formula & space group & case & functional & remark & result \\
\hline
3C-gallium monophosphide & - & cadmium substituting for gallium adjacent to a phosphorus monovacancy (Cd$_{\mathrm{Ga}}$–V$_{\mathrm{P}}$), charge +1, spin 1/2, about Cs symmetry, nucleus: Ga with 4 P at 2.36 to 2.39 Å, 3.7 Å from the atom with the most spin, mean of 2 alike & HSE06 & this charge is never the stable one; the isotropic part lacks core polarization & isotropic hf interaction constant a of ⁶⁹Ga 24.2 MHz; anisotropic part (A∥ − a$_{iso}$)/2 of the ⁶⁹Ga hyperfine interaction 1.74 MHz \\
short-circuited Rh(111)/Hf$_{0.5}$Zr$_{0.5}$O$_{2}$(111)/Rh(111) capacitor with the film in the ferroelectric Pca2_1 phase & - & 6 cation planes thick, ordered alloy, fcc Rh strained to fit the film, abrupt single-domain model, polarization counted from cubic fluorite, with 1/2 O removed for each outermost cation at its top interface, polarized away from the top interface, at the interface that the polarization points away from & r2SCAN+rVV10 & not checked against measurements & distance between the film's outermost cation plane and the first electrode plane 2.50 Å; rumpling of the electrode's first atomic plane 0.28 Å; σ$_{Bader}$ (electrode half next to the interface) -2.85 e/nm²; Bader atomic charge averaged over the film's outermost O atoms -1.25 e; maximum height of the film's O atoms above its outermost cation plane 0.51 Å \\
clean MgO(100) surface & - & surface Mg atom (bonded to 5 O, and to N of the adsorbate; 0.1 Å above the adsorbate-free surface's top heavy atom; one of 3 alike) beside intact adsorbed Hf(NEtMe)4, adsorbed at an areal density of 0.71/nm² & r2SCAN on r2SCAN+rVV10 geometries & - & Mg Bader charge (ground state) 1.68 e; Mg Bader charge (core-hole state, incl. hole charge) 2.25 e; peak-to-peak variation of the initial-state magnesium 2p3/2 shift among like atoms 0.10 eV \\
amorphous phase of In-Ga-Zn-O with 10:1:1 cation stoichiometry & - & O atom (of a hydroxyl; neighbours Ga at 1.86 Å (which has 5 O), In at 2.24 Å (6 O); H at 0.996 Å; 1.0 Å from the defect) at interstitial H (charge +1; as a hydroxyl; nearest metals Ga at 2.4 Å, In at 2.6 Å, In at 2.8 Å, In at 2.9 Å and Zn at 3.2 Å), broadening = 1 eV, energy calibrated to expt. ZnO peak & LAK with a full core hole on r2SCAN geometries & such values missed their lab check; a learned potential made the glass; includes a lasting rearrangement of the glass & O K-edge absorption threshold (taken at a cross-section of 0.25 Mb) 533.80 eV; O K-edge absorption centroid position in the 528–548 eV window 539.34 eV; location of the 1st of 3 maxima in the O K-edge absorption cross-section 535.6 eV; O K-edge photoabsorption peak location (no. 2 of 3) 538.7 eV; energy of the 3rd of 3 peaks in the O K-edge XAS spectrum 546.1 eV \\
monoclinic hafnium(IV) oxide & P2$_{1}$/c, No. 14 & fluorine substituting for oxygen adjacent to indium substituting for hafnium (F$_{\mathrm{O}}$–In$_{\mathrm{Hf}}$), O site with 3 Hf ligands, mean bond length 2.08 Å, net spin moment 1 μB when the charge is +1 and 0 μB when it is 0 & HSE06 & the host also self-traps holes; from an extrapolated curve; such barriers missed their lab check, and real ones can be far lower & hole capture barrier E$_{b}$ (classical, CCD, initial charge state q = 0) 0.13 eV; Marcus barrier for valence-band hole capture by the 0 charge state 0.14 eV \\
gas-phase dissociation AsMe2(OtBu) → AsMe(OtBu) + CH3 & - & - & ωB97M-V//ωB97X-D3(BJ) & not checked against measurements & bond cleavage energy at 0 K 2.69 eV \\
gaseous SnMe3(NHMe) & - & name: trimethyl(methylamido)tin & binary-encounter-Bethe (BEB) theory on G0W0 levels//ωB97X-D3(BJ) & not checked against measurements & electron energy E$_{max}$ at peak ionization cross section 68 eV \\
Al$_{3}$O$_{3}$N (amorphous) & - & reaction Al-N + H2 → Al-H + H-N of one molecule with one Al-N bond, at one 1.92 Å Al–N bond selected for a low transition-state energy, attacked Al coordinated by 1 O and 3 N, leaving N by 4 Al at 101°, 106° and 133° to that bond & PBE0-D3(BJ) on r2SCAN+rVV10 geometries & the same calculation in r2SCAN+rVV10 missed its lab check on reaction energies; a learned potential made the glass; other bonds change too; the search is unsure in glasses with a metal & reaction energy ΔE referenced to the isolated molecule and the bare glass, negative if favorable 0.30 eV \\
gas-phase ion-pair formation e⁻ + SiCpCl3 → SiCpCl2⁺ + Cl⁻ + e⁻ & - & - & CCSD(T)//ωB97X-D3(BJ) & not checked against measurements & thermochemical onset at 0 K 7.75 eV \\
gas-phase dissociative ionization e⁻ + ZnEt2(OH2) → ZnEt(OH2) + C2H5⁺ + 2 e⁻ & - & - & CCSD(T)//ωB97X-D3(BJ) & not checked against measurements & thermochemical onset at 0 K 11.11 eV \\
amorphous In-Ga oxide (In:Ga = 1:2) & - & Ga atom (bonded to 4 O; 2.96 Å from the defect) at interstitial H (charge -1; as a hydroxyl; nearest metals Ga at 2.3 Å, Ga at 2.4 Å, Ga at 2.6 Å, Ga at 3.0 Å and In at 3.3 Å) & r²SCAN & such values missed their lab check; a learned potential made the glass; metals trap two of the electrons, and in HSE06 such forms are almost never as stable as charge +1 & ⁷¹Ga quadrupolar coupling constant C_Q -11.9 MHz; quadrupolar asymmetry 0.85 \\
indium gallium zinc oxide & P2/m, No. 10 & nitrogen substituting for oxygen adjacent to zinc on the gallium site (N$_{\mathrm{O}}$–Zn$_{\mathrm{Ga}}$), ordered cations, at the O site with nearest neighbours 2 Ga + 2 Zn (d$_{avg}$ = 2.03 Å), spin moment 1 μB in the -1 charge state and 0 μB in the -2 charge state & DD-r2SCAN & the pair isn't bound at some charges & E(-/2-) - E$_{VBM}$ 3.38 eV; E$_{CBM}$ - E(-/2-) 0.70 eV \\
aqueous conversion of [Sc(C2O4)(OH)(H2O)4] (pentagonal bipyramidal, singlet, ligand bound by 2 carboxyl O) to [Sc(C2O4)(OH)(H2O)3] (octahedral, singlet, ligand bound by 2 carboxyl O) & - & balanced by liquid water; ligand, in any protonation state: oxalate & LC-ωPBE-D3(BJ)/SMD//B3LYP-D4 with no outer waters & not checked against measurements & standard free energy change ΔG° at 25 °C -11.5 kJ mol⁻¹ \\
zinc blende AlN co-doped with 12.5% Li and 12.5% Ta on the cation sites & - & relaxed lattice parameters and positions (zero stress), one Al$_{36}$Li$_{6}$Ta$_{6}$N$_{48}$ SQS, no configurational averaging & HSE06 on r2SCAN+rVV10 geometries & not checked against measurements & energy referenced to the wurtzite polymorph -5.2 meV per formula unit \\
pristine (111) facet of Ni & - & ordered monolayer of the thiol C11H24S (R-SH → RS* + ½ H2, R = undecyl), packing density 4.81 molecules/nm², 1 per supercell & optB88-vdW on rev-vdW-DF2 geometries & this kind of calculation missed its lab check; such changes were mostly too negative; noisy by about 0.05 eV & ΔΦ -1.75 eV \\
diamond cubic Si & Fd-3m & Au on Si's site next to Sb on Si's site, charge +1, spin 1/2, about Cs symmetry & HSE06 & the ground state is unsure & total gold spin population 0.17 electrons; total antimony spin population 0.01 electrons; total silicon spin population 0.81 electrons \\
GaN(0001) with 75% of the surface Ga atoms terminated by NH$_{2}$ and 25% by NH$_{3}$, after replacement of 5.7 NH$_{2}$/nm² with Br & - & 1.05 nm² supercell & r2SCAN+rVV10 & a rebuilt layer, which a real surface needn't reach; the polar slab has an unscreened field & Bader charge state (average net charge) of newly added Br attached to 1 Ga -0.57 e; mean Br-Ga bond length for added bromine bonded to 1 Ga 2.357 Å \\
Se at the Σ5 symmetric tilt grain boundary on the (210) plane with [001] tilt axis in fcc Cu & - & most stable interstitial site that displaces no host atom, one solute atom per 0.86 nm² & r²SCAN & this method missed its lab check & E$_{seg}$ relative to a substitutional site in bulk Cu (negative if bound) -0.17 eV \\
solid Tl(acac) & - & molecular crystal, space group Iba2, 4 formula units per primitive cell & r2SCAN-D4//rev-vdW-DF2 & the same calculation in rev-vdW-DF2 missed its lab check on differences between like compounds; the molecule's bonding changes as it leaves the crystal & electronic energy change on sublimation (no vibrational terms) 109.0 kJ mol⁻¹; solid-to-gas enthalpy change at 298 K 104.0 kJ mol⁻¹; static sublimation energy (D4 dispersion term only) 44.9 kJ mol⁻¹ \\
amorphous In-Zn-O with In:Zn = 1:1 & - & O atom (bonded to 2 In and 2 Zn; 2.70 Å from the defect) (the higher in shift of 2 such) at an O vacancy with one H 4.6 Å away (charge -1; as H on metal; the missing O was bonded to 3 In and 1 Zn; the metals nearest to the vacant site are In at 1.7 Å, In at 2.3 Å, In at 2.5 Å, In at 2.5 Å and Zn at 3.5 Å) & r²SCAN & not checked against measurements; a learned potential made the glass; it may ionize in a larger cell; metals trap two of the electrons, and in HSE06 such forms are almost never as stable as charge +1; without the cell's charged background, about 0.2 eV higher per unit of positive charge; with the core hole its sign may differ & initial-state chemical shift of the O 1s binding energy from its mean in the defect-free film 0.02 eV; initial-state O 1s core-level binding energy shift relative to the same atom in the defect-free structure -0.08 eV \\
α-cristobalite SiO$_{2}$(101) surface with 4.9 single silanol groups per nm² & - & band of the Si-O stretch of O bonded to Mg and Si (one mode per cell) at the reacting site after the step O-SiMe3* + MgCp2 → O-Mg(C5H5)* + Si(C5H5)Me3 (earlier: SiMe3(NMe2) binds at O-H and loses NMe2 as HNMe2), 1.6 nm² surface cell & GGA-PBEsol & the product may have lower forms & average length of the stretching bonds 1.602 Å \\
4H-carborundum & P6$_{3}$mc, No. 186 & boron substituting for silicon adjacent to magnesium substituting for silicon (B$_{\mathrm{Si}}$–Mg$_{\mathrm{Si}}$), on two quasi-cubic Si lattice sites, total spin moment 3 μB in the 0 charge state and 2 μB in the -1 charge state, a metastable rather than ground state in the -1 charge state & r²SCAN & the spin is unsure; such values missed their lab check & FWHM at 0 K of the luminescence from electron capture by a centre of charge 0 0.28 eV \\
the reaction Rh(C2H4)2(Cp)* → Rh(cyclo[CCHCHCHCH])(C2H4)2* + H* on Rh(111) precovered with 7.6 CO per nm² & - & 1.57 nm² cell & harmonic transition-state theory on rev-vdW-DF2 & this method missed its lab check on clean surfaces' barriers; may be too fast, as any rise to the separated fragments isn't counted & 200 °C forward rate constant, log10(k/s⁻¹) 4.6; 300 °C forward rate constant, log10(k/s⁻¹) 6.2; 400 °C forward rate constant, log10(k/s⁻¹) 7.2 \\
Si$_{52}$N$_{56}$H$_{16}$ model of Si-rich a-SiN:H with 13% hydrogen content & - & one N2 molecule, at the saddle point for passage through one cell's bottleneck, whose centre lies 1.81 Å from the closest atom of the undistorted glass network, closest approach 2.21 Å between N and N & r2SCAN+rVV10 & the glass is a bond-switching model; for the intact gas, which may also react with the glass; the gas reacts beyond the saddle; the gas is partly an ion, which semilocal DFT favours & maximum guest harmonic frequency in the frozen-host approximation 2180 cm-1; 2nd highest harmonic frequency of the guest (host atoms fixed) 500 cm-1; 3rd highest harmonic vibrational wavenumber of the guest in the rigid glass 420 cm-1; 4th highest harmonic vibrational wavenumber of the guest in the rigid glass 300 cm-1; 5th highest harmonic vibrational wavenumber of the guest in the rigid glass 240 cm-1 \\